Calculated properties

When the second transition state in the aqueous cleavage of the Si-O bond of Si(OH)F2-OH by HF with H3O⁺ (3 further explicit waters, etchant at 1 mol/L, its parts already together, associative path; at this point: H transfer) is calculated with ωB97M-V/SMD//B3LYP-D4, the Si-O Wiberg bond order (bond to the leaving group) is 0.63, the net atomic charge of the silicon centre from intrinsic atomic orbitals is 2.03 e and the IAO charge on the leaving O is -0.81 e.